Computed values

clean Ir(111), ordered monolayer of the sulfonic acid C6H6O3S (R-SO3H → RSO3* + ½ H2, R = phenyl), areal density 4.49 nm⁻², 2-molecule supercell; rev-vdW-DF2 (remark: this kind of calculation missed its lab check; such tilts were far too large); mean tilt of the tails from the surface normal 0.5 degrees